Task: estimate the DFT-HSE06 result for tetragonal CaGaRh2Si(100) [#129] (film thickness 4.1 Å).
Answer: work function 3.88 eV

Task: estimate the r2SCAN+D3(BJ)+SOC result for tetragonal Mo4Rh5W [#123].
Answer: near-Fermi-level density of states (DOS, window half-width ≈ 0.4 eV) 0.586 states/eV per atom

Task: estimate the DFT-HSE06 result for As_Ge in tetragonal GaGeMn [#129] (1 out of 8).
Answer: energy of substitution -0.23 eV

Q: What does r2SCAN+SOC give for monoclinic As5BiY6(010) [#12] (film thickness 18.6 Å) (remark: doubtful: it includes the strain energy of another functional's geometry)?
A: The γ_surf is 1.53 J m⁻².

Q: What does RS-DDH give for Sn_Ge in tetragonal Br5ClCs2Ge [#107] (1 out of 4)?
A: The calculated gap between the highest occupied and lowest unoccupied levels is 3.109 eV.

Q: What does DFT-r2SCAN give for tetragonal Al2Rh2Sr [#129]?
A: The formation enthalpy is -0.79 eV/atom.

Task: estimate the DFT-r2SCAN result for GaAl4P2As3 [Imm2].
Answer: formation enthalpy -0.63 eV/atom

Q: What does MGGAC give for monoclinic N3Ti2V [#11]?
A: The calculated band gap is 0.00 eV.